Calculated properties

| compound | symmetry | system | theory | remark | result |
|---|---|---|---|---|---|
| [Al(C2F3O2)(H2O)5]²⁺ complex in water | - | octahedral, singlet, ligand bound by 1 carboxyl O; ligand, in any protonation state: trifluoroacetate | B3LYP-D4/C-PCM with no outer waters | - | highest normal-mode frequency (harmonic) 3804 1/cm |
| *CHCCCH → *CHCCC + *H over Mo(110) | - | - | optB88-vdW//rev-vdW-DF2 | not checked against measurements | reaction energy E_rxn, non-interacting separate adsorbates -0.17 eV |
| InGaZnO4 in the amorphous state | - | Ga atom (bonded to 6 O; to 5 O without the defect; 2.60 Å from the defect) at interstitial H (charge -1; as a hydroxyl; nearest metals Zn at 2.2 Å, Ga at 2.2 Å, Ga at 2.6 Å, Zn at 2.8 Å and In at 3.1 Å) | DFT-r2SCAN | not checked against measurements; a learned potential made the glass; metals trap two of the electrons, and in HSE06 such forms are almost never as stable as charge +1; includes a lasting rearrangement of the glass; without the cell's charged background, about 0.2 eV higher per unit of positive charge; with the core hole its sign may differ | initial-state Ga 1s binding energy relative to the average for gallium in the defect-free film -0.05 eV; initial-state ΔBE(Ga 1s) vs. the same atom without the defect -0.53 eV |
| Ge-substituted wurtzite GaN (cation-site fraction 12.5%) with compensating cation vacancies (cation-site fraction 4.17%) | - | stress-free, one quasi-random Ga40Ge6N48 cell, single domain | r2SCAN+rVV10 | - | clamped-ion term e33^(0) -0.81 C/m2; ion-relaxation contribution to e33 1.62 C/m2; C33 (clamped-ion) 462 GPa |
| gas-phase ion-pair formation e⁻ + AlEt2 → AlEt⁺ + C2H5⁻ + e⁻ | - | - | B2GP-PLYP-D3(BJ)//ωB97X-D3(BJ) | not checked against measurements | reaction threshold energy from thermochemistry at 0 K 9.37 eV |
| Sn–Au pair (neutral atoms, isolated) | - | lowest electronic state found, head-on collision, by centre-of-mass energy | scalar-relativistic Hartree-Fock | not checked against measurements | distance of closest approach at 1000 eV 0.764 angstrom; distance of closest approach at 3000 eV 0.562 angstrom |
| F-containing amorphous SiO2 (restructured, HF uptake of 0.7 molecules nm⁻²) | - | 1.45 nm² cell | r2SCAN+rVV10 | a rebuilt layer, which a real surface needn't reach; one patch of a glass that a learned potential made | number of broken back bonds per cell 1 |
| (-111)-oriented monoclinic HfO2 after surface hydroxylation (2.3 × 10¹⁴ terminal and 2.3 × 10¹⁴ bridging OH groups/cm²) | - | O atom (in Br2HHfO; bonded to H and Hf) of the adsorbed product of the step O-HfBr3* + H2O → O-HfBr2(OH)* + HBr (earlier: HfBr4 binds at O-H and loses Br as HBr), coverage 0.76 per nm² | r2SCAN ΔSCF on r2SCAN+rVV10 geometries | its lab check passed, but had no case like this; the product may have lower forms | BE(O 1s) relative to E_vac of the surface prior to adsorption (single-line experimental calibration) 536.63 eV; O 1s CLS relative to the substrate component 1.42 eV; initial-state contribution to the substrate-referenced oxygen 1s binding-energy shift 0.15 eV; final-state contribution to the O 1s core-level shift relative to the substrate peak 1.27 eV |
| ethanethiol molecule adsorbed on the clean (10-10) surface of AlN | - | coverage 1.08 per nm², intact | r2SCAN+rVV10 | at best metastable, as a reacted form is lower in r2SCAN+rVV10 | shortest S-Al bond length between adsorbate and surface 2.43 angstrom; largest change in d(S–C) from the free to the adsorbed molecule 0.016 angstrom |
| Cs | Fm-3m | r2SCAN structure | DFT-r2SCAN | - | ⟨vF⟩ 6.36 ×10⁵ m/s |
| anatase TiO2 with 1 Dy for Ti and 1 F for O in 8 formula units | - | lowest arrangement found, stress-free, space group Cm, the ideal anatase cell's axes a ≤ b | DFT (LDA) | not checked against measurements; the anatase cell is probably only metastable | a 3.743 angstrom; b-axis length 3.777 angstrom; unit cell parameter c 9.959 angstrom; V_cell/Z 35.20 Å3; maximum absolute deviation of the lattice angles α, β, γ from 90° 0.8 deg |
| AlH(CH3)2(ads) → AlH(CH3)(ads) + CH3(ads) on θ-CuAl2(001) (Al termination, acetylacetonate precoverage 2.2 nm⁻²) | - | 1.83 nm² cell, acac: acetylacetonate | harmonic transition-state theory on r2SCAN+rVV10//rev-vdW-DF2 | the same calculation in rev-vdW-DF2 missed its lab check on clean surfaces' barriers; the layer has a lower arrangement that the search missed; the surface itself rearranges; counts from the reactant's rearranged layer | log10 of the unblocked reaction probability per gas-surface encounter at 300 °C (no blocking by the layer) 0.0 |